Calculated properties

a single C adatom on bare RuAl(110) by RPBE (remark: not checked against measurements) → energy of adsorption from the free atom (negative for stable adsorption) -7.092 eV
single W adatom on W(110) with a 3:1 W:Ir mixed surface layer by DFT-PBEsol (remark: the same calculation in r2SCAN+rVV10 missed its lab check on metal adatoms; the added element's arrangement is assumed) → energy of adsorption from the free atom (negative for stable adsorption) -7.867 eV
single palladium atom on the (0001) face of rhenium by DFT-PBEsol (remark: the same calculation in r2SCAN+rVV10 missed its lab check on metal adatoms) → energy of adsorption from the free atom (negative for stable adsorption) -4.403 eV
single zinc atom on the (111) face of palladium by r2SCAN+rVV10 (remark: this method missed its lab check on metal adatoms; the slab's magnetism may be an artefact) → energy of adsorption from the free atom (negative for stable adsorption) -2.293 eV
single Cu adatom on a single pseudomorphic layer of Co on Rh(111) by RPBE (remark: the same calculation in r2SCAN+rVV10 missed its lab check on metal adatoms; the added element's arrangement is assumed) → energy of adsorption from the free atom (negative for stable adsorption) -2.684 eV
adsorbed Re monomer on ML 1T-ZrS<sub>2</sub> by r2SCAN+rVV10 (remark: this method missed its lab check on metal adatoms) → energy of adsorption from the free atom (negative for stable adsorption) -4.368 eV
single Co adatom on Sb-substituted Cu(100) (Sb in 1/4 of the top layer) by r2SCAN+rVV10 (remark: this method missed its lab check on metal adatoms; the adatom is metastable, as it's lower once it enters or rearranges the surface; the added element's arrangement is assumed) → energy of adsorption from the free atom (negative for stable adsorption) -2.930 eV
adsorbed Al monomer on ML 1T-PtSe<sub>2</sub> by r2SCAN+rVV10 (remark: this method missed its lab check on metal adatoms; may depend on the cell and k-mesh) → energy of adsorption from the free atom (negative for stable adsorption) -2.016 eV
isolated Zr atom adsorbed on the bare (101) facet of anatase TiO<sub>2</sub> by DFT-PBEsol (remark: the same calculation in r2SCAN+rVV10 missed its lab check on metal adatoms; the adatom is metastable, as it's lower once it enters or rearranges the surface) → energy of adsorption from the free atom (negative for stable adsorption) -7.054 eV
single Mo adatom on monolayer h-BN under 1.5% of biaxial tension by r2SCAN+rVV10 (remark: this method missed its lab check on metal adatoms) → energy of adsorption from the free atom (negative for stable adsorption) -0.254 eV
isolated Hf adatom on NH-terminated TiN(111) (1 ML NH on the sites of the next N layer) by rev-vdW-DF2 (remark: the same calculation in r2SCAN+rVV10 missed its lab check on metal adatoms; the adatom is metastable, as it's lower once it enters or rearranges the surface; it has partly or wholly broken a bond of the surface; an idealized termination) → energy of adsorption from the free atom (negative for stable adsorption) -7.423 eV
single gold atom on the (100) face of niobium by RPBE (remark: the same calculation in r2SCAN+rVV10 missed its lab check on metal adatoms) → energy of adsorption from the free atom (negative for stable adsorption) -3.641 eV
a single Fe adatom on 4H-SiC(0001), with one H on each top Si atom by DFT-PBEsol (remark: the same calculation in r2SCAN+rVV10 missed its lab check on metal adatoms) → energy of adsorption from the free atom (negative for stable adsorption) -2.998 eV
adsorbed Cl monomer on ML 1T-HfS<sub>2</sub> by rev-vdW-DF2 (remark: not checked against measurements) → energy of adsorption from the free atom (negative for stable adsorption) -1.039 eV
adsorbed Mo monomer on ML 1T-HfSe<sub>2</sub> by r2SCAN+rVV10 (remark: this method missed its lab check on metal adatoms) → energy of adsorption from the free atom (negative for stable adsorption) -2.761 eV
a single Fe adatom on Zn(0001) by DFT-PBEsol (remark: the same calculation in r2SCAN+rVV10 missed its lab check on metal adatoms) → energy of adsorption from the free atom (negative for stable adsorption) -2.591 eV
single W atom adsorbed on clean TiC(100) by r2SCAN+rVV10 (remark: this method missed its lab check on metal adatoms) → energy of adsorption from the free atom (negative for stable adsorption) -4.917 eV
single hydrogen atom on the (110) face of vanadium by DFT-PBEsol (remark: not checked against measurements) → energy of adsorption from the free atom (negative for stable adsorption) -3.447 eV
single In adatom on diamond(111) passivated by one H per top-layer C atom by DFT-PBEsol (remark: the same calculation in r2SCAN+rVV10 missed its lab check on metal adatoms) → energy of adsorption from the free atom (negative for stable adsorption) -0.215 eV
single Ru adatom on Mn-substituted Ta(110) (Mn in 1/4 of the top layer) by RPBE (remark: the same calculation in r2SCAN+rVV10 missed its lab check on metal adatoms; the clean slab's structure differs between functionals; the added element's arrangement is assumed) → energy of adsorption from the free atom (negative for stable adsorption) -6.096 eV
isolated Ir adatom on strained Au(111) (in-plane ε<sub>xx</sub> = ε<sub>yy</sub> = −3%) by DFT-PBEsol (remark: the same calculation in r2SCAN+rVV10 missed its lab check on metal adatoms; functionals disagree on its spin) → energy of adsorption from the free atom (negative for stable adsorption) -4.239 eV
single Mo adatom on Ti-substituted Al(111) (Ti in 1/4 of the top layer) by RPBE (remark: the same calculation in r2SCAN+rVV10 missed its lab check on metal adatoms; the added element's arrangement is assumed) → energy of adsorption from the free atom (negative for stable adsorption) -2.709 eV
a single Ir adatom on monolayer WSe2 under 3% of biaxial tension by r2SCAN+rVV10 (remark: this method missed its lab check on metal adatoms) → energy of adsorption from the free atom (negative for stable adsorption) -2.762 eV
adsorbed O monomer on ML 1T-PtS<sub>2</sub> by r2SCAN+rVV10 (remark: not checked against measurements) → energy of adsorption from the free atom (negative for stable adsorption) -3.775 eV
a single Os adatom on Ru(10-10) by r2SCAN+rVV10 (remark: this method missed its lab check on metal adatoms; functionals disagree on its spin; the slab's magnetism may be an artefact) → energy of adsorption from the free atom (negative for stable adsorption) -6.807 eV
single Co adatom on Mg-substituted Mo(110) (Mg in 1/4 of the top layer) by r2SCAN+rVV10 (remark: this method missed its lab check on metal adatoms; functionals disagree on its spin; the added element's arrangement is assumed) → energy of adsorption from the free atom (negative for stable adsorption) -4.348 eV
single Hf atom adsorbed on clean MgO(100) by HSE06+D3(BJ)//r2SCAN+rVV10 (remark: the same calculation in r2SCAN+rVV10 missed its lab check on metal adatoms) → energy of adsorption from the free atom (negative for stable adsorption) -2.053 eV
a single Bi adatom on Si(100)-(2×1), with one Cl on each dimer atom by r2SCAN+rVV10 (remark: this method missed its lab check on metal adatoms; the adatom is metastable, as it's lower once it enters or rearranges the surface) → energy of adsorption from the free atom (negative for stable adsorption) -0.179 eV
single Hf_ad on clean W<sub>2</sub>N(001) (β-Mo<sub>2</sub>N type, tetragonal) by r2SCAN+rVV10 (remark: this method missed its lab check on metal adatoms; the adatom is metastable, as it's lower once it enters or rearranges the surface; the slab's magnetism may be an artefact; the surface is metastable, as it has a lower form) → energy of adsorption from the free atom (negative for stable adsorption) -6.351 eV
single rhodium atom on the (111) face of platinum by DFT-PBEsol (remark: the same calculation in r2SCAN+rVV10 missed its lab check on metal adatoms) → energy of adsorption from the free atom (negative for stable adsorption) -4.803 eV
single indium atom on the (100) face of nickel by r2SCAN+rVV10 (remark: this method missed its lab check on metal adatoms) → energy of adsorption from the free atom (negative for stable adsorption) -3.707 eV
single Ti atom adsorbed on clean WC(0001) with W as the outermost layer by RPBE (remark: the same calculation in r2SCAN+rVV10 missed its lab check on metal adatoms) → energy of adsorption from the free atom (negative for stable adsorption) -4.286 eV